Simulation summary

According to r²SCAN+rVV10, mercury cadmium selenide (Hg4CdSe5) (space group I-4m2) has a plasmonic quality −ε1/ε2 at 633 nm of 0.00 and a reflectance at 633 nm of 29 %.
At the r²SCAN+rVV10 level, yttrium gallium bromide (YGaBr) (space group P-3m1) shows a plasmonic quality −ε1/ε2 at 633 nm of 0.00, a reflectance at 633 nm of 50 %, a transmittance of daylight through a film 10 nm thick of 34 % and a contrast of the reflectance between polarisations at 633 nm of 25 points.
According to r²SCAN+rVV10, Sb3Te2S (space group P-3m1) has a plasmonic quality −ε1/ε2 at 633 nm of 0.00 and a reflectance at 633 nm of 60 %.
According to r2SCAN, Na2Hg3SnBi4 intermetallic (space group Cm) has a plasmonic quality −ε1/ε2 at 633 nm of 0.00, a reflectance at 633 nm of 52 %, a transmittance of daylight through a film 10 nm thick of 19 % and a contrast of the reflectance between polarisations at 633 nm of 7 points.